{"compound": "NaTaAs2", "space_group": "I-42d", "method": "r2SCAN", "effective mass of electrons [m₀]": 0.81}
{"compound": "RbCsAg3AuSb2", "space_group": "Cm", "method": "r2SCAN+SOC", "effective mass of electrons [m₀]": 0.33}
{"compound": "Mg2Zn4S2TeSe3", "space_group": "C2", "method": "r2SCAN", "effective mass of electrons [m₀]": 0.18}
{"compound": "ordered In0.5Ga1.5SSe2", "space_group": "P1", "method": "r2SCAN", "effective mass of electrons [m₀]": 0.19}
{"compound": "Ge2BiSbSe6", "space_group": "R3", "method": "r2SCAN+D3(BJ)", "effective mass of electrons [m₀]": 0.14}
{"compound": "ZnRbSbCl6", "space_group": "P312", "method": "r2SCAN+rVV10", "effective mass of electrons [m₀]": 1.26}
{"compound": "SnTiZrS6", "space_group": "P3m1", "method": "r2SCAN+D3(BJ)", "remark": "doubtful", "effective mass of electrons [m₀]": 0.97}
{"compound": "Cs2SeSO5", "space_group": "P1", "method": "TM", "effective mass of electrons [m₀]": 2.91}
{"compound": "Rb3ClI2", "space_group": "P-3m1", "method": "TM", "effective mass of electrons [m₀]": 0.38}
{"compound": "XeCl2", "space_group": "I4/mmm", "method": "r2SCAN+D3(BJ)", "remark": "doubtful", "effective mass of electrons [m₀]": 0.98}
{"compound": "CoLi3O4", "space_group": "Cmmm", "method": "HSE06", "remark": "not the ground state; doubtful", "effective mass of electrons [m₀]": 1.23}
{"compound": "ordered AgIn0.5Al0.5Te2", "space_group": "I-4", "method": "PBEsol", "effective mass of electrons [m₀]": 0.06}
{"compound": "YKSSe", "space_group": "R3m", "method": "PBEsol", "effective mass of electrons [m₀]": 0.53}
{"compound": "SnZrHf2Se8", "space_group": "P3m1", "method": "LDA", "remark": "doubtful: the gap is so narrow that the bands may be inverted", "effective mass of electrons [m₀]": 0.44}
{"compound": "MnSrBaTeO6", "space_group": "F-43m", "method": "HSE12s", "remark": "not the ground state", "effective mass of electrons [m₀]": 0.34}
{"compound": "Mg2AsI", "space_group": "R3m", "method": "PBEsol", "effective mass of electrons [m₀]": 0.35}
{"compound": "ordered Mg0.25Hg0.25Zn0.5Te0.5Se0.5", "space_group": "C2", "method": "r2SCAN", "effective mass of electrons [m₀]": 0.12}
{"compound": "NaAcSbH", "space_group": "P-6m2", "method": "rVV10", "effective mass of electrons [m₀]": 0.26}
{"compound": "Nb2Au4TlKS8", "space_group": "Pm", "method": "PBEsol", "effective mass of electrons [m₀]": 0.61}
{"compound": "Cu2ScNaCl6", "space_group": "R-3", "method": "LDA", "remark": "doubtful", "effective mass of electrons [m₀]": 2.64}
{"compound": "Ca4Ba3O7", "space_group": "Immm", "method": "PBEsol", "effective mass of electrons [m₀]": 0.71}
{"compound": "Ra2LaFeO6", "space_group": "Fm-3m", "method": "PBEsol", "remark": "not the ground state", "effective mass of electrons [m₀]": 0.90}
{"compound": "Al2SrGe2O8", "space_group": "P-3", "method": "r2SCAN", "effective mass of electrons [m₀]": 0.44}
{"compound": "SrGeF6 (strontium hexafluorogermanate)", "space_group": "R-3m", "method": "PBEsol+U", "effective mass of electrons [m₀]": 0.58}
{"compound": "GaHgRbF6", "space_group": "P312", "method": "HISS+SOC", "effective mass of electrons [m₀]": 0.74}
{"compound": "Hg2PI2", "space_group": "P-1", "method": "rVV10", "remark": "doubtful", "effective mass of electrons [m₀]": 0.33}
{"compound": "ordered Cs0.5Na0.5MgAs0.5P0.5", "space_group": "Imm2", "method": "SCAN+rVV10", "effective mass of electrons [m₀]": 0.20}
{"compound": "ordered CuAl0.5Ga0.5Te2", "space_group": "I-4", "method": "PBEsol+U", "remark": "doubtful", "effective mass of electrons [m₀]": 0.21}
{"compound": "ZnNa2GeCl6", "space_group": "R3", "method": "r2SCAN+SOC", "effective mass of electrons [m₀]": 0.85}
{"compound": "Y3NO3", "space_group": "R-3m", "method": "EV93", "effective mass of electrons [m₀]": 0.63}
{"compound": "YSc2N3", "space_group": "Pmmn", "method": "r2SCAN", "remark": "doubtful", "effective mass of electrons [m₀]": 0.22}
{"compound": "GaYSc2N4", "space_group": "R3m", "method": "r2SCAN+D3(BJ)", "effective mass of electrons [m₀]": 0.35}